[PET-OMat-S (machine-learned potential)] N₃Sc₂Y (C2/m, no. 12), biaxial ε_∥ = +0.5%, (100) plane: atomic volume = 13 Å³ per atom